Task: estimate the PBEsol result for MgZnSn2O6 (R3).
Answer: lowest optical phonon at the zone centre (negative if imaginary) 126.3 cm⁻¹, mean electronic relative permittivity 4.305, long-wavelength refractive index (mean over directions) 2.075 and birefringence (extraordinary less ordinary index) -0.079